Simulation summary

Q: What does PBEsol ΔSCF on r²SCAN+rVV10 geometries give for a C atom (bonded to 3 H and N; one of 9 alike) of intact adsorbed Ta(NMe2)5 on bare Mo(110) (coverage 0.89 per nm²) (remark: its lab check passed, but had no case like this; partly dissociated, with a bond stretched by over 18%; at best metastable, as a reacted form is lower)?
A: The C 1s BE (vs. EF, one-point calibration to experiment) is 285.40 eV.

Q: What does RPBE ΔSCF on r²SCAN+rVV10 geometries give for a C atom (in C5O5W; bonded to O and W, and to 3 Ru of the surface; one of 2 alike) of reacted W(CO)6 (split into C5O5W (on Ru) and CO (on Ru)) on Ru(0001), with a quarter layer of O in hcp hollows (2×2) (coverage 0.99 per nm²) (remark: its lab check passed, but had no case like this; other products may be lower)?
A: The C 1s BE (vs. EF, one-point calibration to experiment) is 285.35 eV.

Task: estimate the HSE06 ΔSCF on r²SCAN+rVV10 geometries result for a C atom (bonded to 3 H and C) of intact adsorbed BuOH on hydroxylated m-HfO2(-111) slab with 2.3 singly coordinated and 2.3 bridge-bonded OH groups per nm² of surface (adsorption density 0.76 nm⁻²) (remark: its lab check passed, but had no case like this).
Answer: C 1s core ionization energy (relative to the vacuum level of the surface with no adsorbate, calibrated using one experimental peak) 290.29 eV

Task: estimate the r²SCAN ΔSCF on r²SCAN+rVV10 geometries result for a C atom (in C2H6ClSi; bonded to 3 H and Si; one of 2 alike) of the adsorbed product of the step O-H* + SiMe3Cl → O-SiMe2Cl* + CH4 on amorphous SiO2 with 4.1 OH per nm² (coverage 0.69 per nm²) (remark: its lab check passed, but had no case like this; one small patch, and a learned potential made the glass; the surface is metastable, as it has a lower form; the product may have lower forms).
Answer: C 1s core ionization energy (relative to the vacuum level of the surface with no adsorbate, calibrated using one experimental peak) 290.16 eV

Q: What does HSE06 ΔSCF on r²SCAN+rVV10 geometries give for a C atom (in CH3Ga; bonded to 3 H and Ga) of the adsorbed product of the step O-H* + O-GaMe2* → (O)2GaMe* + CH4 (earlier: GaMe3 binds at O-H and loses Me as CH4) on a-InGaZnO4 functionalized with OH at 6.9 groups/nm² (adsorption density 0.86 nm⁻²) (remark: its lab check passed, but had no case like this; one small patch, and a learned potential made the glass; the surface is metastable, as it has a lower form; the product may have lower forms)?
A: The C 1s core ionization energy (relative to the vacuum level of the surface with no adsorbate, calibrated using one experimental peak) is 289.18 eV.

Task: estimate the RPBE ΔSCF on r²SCAN+rVV10 geometries result for a C atom (in C3H9Si; bonded to 3 H and Si) of reacted SiMe3Cl (split into C3H9Si (on W) and Cl (on W)) on pristine W(110) (adsorption density 0.88 nm⁻²) (remark: its lab check passed, but had no case like this; other products may be lower).
Answer: C 1s BE (vs. EF, one-point calibration to experiment) 283.81 eV

Q: What does RPBE ΔSCF on r²SCAN+rVV10 geometries give for a C atom (bonded to 3 H and N; one of 6 alike) of gaseous tris(dimethylamino)arsine (As(NMe2)3) (gas phase, single molecule) (remark: its lab check passed, but lacked some of these elements)?
A: The C 1s CEBE (vs. vacuum, calibrated to one measured line) is 290.81 eV and the XPS chemical shift of C 1s vs. C bonded to 4 H in CH4(g) is -0.03 eV.

Q: What does PBEsol ΔSCF on r²SCAN+rVV10 geometries give for a C atom (bonded to 2 N, and to Al of the surface) of intact adsorbed 1,3-dimethylimidazol-2-ylidene on amorphous Al2O3 with 7.2 OH per nm² (coverage 0.90 per nm²) (remark: one small patch, and a learned potential made the glass; the surface is metastable, as it has a lower form)?
A: The C 1s core ionization energy (relative to the vacuum level of the surface with no adsorbate, calibrated using one experimental peak) is 291.36 eV.

Task: estimate the RPBE ΔSCF on r²SCAN+rVV10 geometries result for a C atom (bonded to H, 2 C and Ru; one of 6 alike) of intact adsorbed RuCp2 on pristine Ir(111) (adsorption density 0.98 nm⁻²) (remark: its lab check passed, but had no case like this; partly dissociated, with a bond stretched by over 18%; at best metastable, as a reacted form is lower).
Answer: C 1s BE (vs. EF, one-point calibration to experiment) 284.33 eV

Q: What does r²SCAN ΔSCF on r²SCAN+rVV10 geometries give for a C atom (in C6H23HfN6Ti; bonded to 3 H and N; one of 6 alike) of the adsorbed product of the step Hf-N-H* + Ti(NMe2)4 → Hf-N-Ti(NMe2)3* + HNMe2 (earlier: HfCl4 binds at N-H and loses Cl as HCl, then NH3 replaces the grafted group's Cl with NH2, releasing HCl (three times)) on β-Si3N4(0001) with 6.0 NH2 and 6.0 NH per nm² (coverage 0.67 per nm²) (remark: its lab check passed, but had no case like this; the product may have lower forms)?
A: The C 1s core ionization energy (relative to the vacuum level of the surface with no adsorbate, calibrated using one experimental peak) is 288.99 eV.

Q: What does PBEsol ΔSCF on r²SCAN+rVV10 geometries give for a C atom (in C3H9AlNO; bonded to 3 H and C; one of 2 alike) of the adsorbed product of the step N-AlMe(OiPr)* + NH3 → N-Al(NH2)(OiPr)* + CH4 (earlier: AlMe2(OiPr) monomer binds at N-H and loses Me as CH4) on AlN(10-10) fully covered with Al-NH2 and N-H groups (one NH2 per top Al, one H per top N) (adsorption density 1.08 nm⁻²) (remark: its lab check passed, but had no case like this; the product may have lower forms)?
A: The C 1s core ionization energy (relative to the vacuum level of the surface with no adsorbate, calibrated using one experimental peak) is 289.31 eV.

Task: estimate the HSE06 ΔSCF on r²SCAN+rVV10 geometries result for a C atom (bonded to 3 H and C; C-C 1.53 Å; one of 2 alike) of intact adsorbed AlEt3 on bare Si(100) in the p(2×2) buckled-dimer reconstruction (adsorption density 0.85 nm⁻²) (remark: its lab check passed, but had no case like this; at best metastable, as a reacted form is lower).
Answer: C 1s core ionization energy (relative to the vacuum level of the surface with no adsorbate, calibrated using one experimental peak) 288.92 eV

Q: What does r²SCAN ΔSCF on r²SCAN+rVV10 geometries give for a C atom (in C6H18HfN3; bonded to 3 H and N; one of 6 alike) of the adsorbed product of the step O-H* + Hf(NMe2)4 → O-Hf(NMe2)3* + HNMe2 on hydroxylated (0001) surface of hexagonal La2O3 with 10.0 OH groups per nm² (adsorption density 0.83 nm⁻²) (remark: its lab check passed, but had no case like this; one of several forms of this termination; the surface is metastable, as it has a lower form; the product may have lower forms; a little less sure, as it converged slowly)?
A: The C 1s core ionization energy (relative to the vacuum level of the surface with no adsorbate, calibrated using one experimental peak) is 288.93 eV.

Q: What does PBEsol ΔSCF on r²SCAN+rVV10 geometries give for a C atom (in CHO2; bonded to H and 2 O) of reacted HCOOH (split into CHO2 (on Zr) and H (on O)) on hydroxylated monoclinic ZrO2(-111) surface (4.5 bridging OH/nm²) (adsorption density 0.75 nm⁻²) (remark: its lab check passed, but had no case like this; other products may be lower; less sure, as electrons probably drifted into a level that the hole pulls down)?
A: The C 1s core ionization energy (relative to the vacuum level of the surface with no adsorbate, calibrated using one experimental peak) is 293.35 eV.

Q: What does RPBE ΔSCF on r²SCAN+rVV10 geometries give for a C atom (bonded to 2 C and O, and to Al of the surface) of intact adsorbed acetylacetone (enol) on bare Al(111) (coverage 0.91 per nm²) (remark: its lab check passed, but had no case like this)?
A: The C 1s BE (vs. EF, one-point calibration to experiment) is 285.46 eV.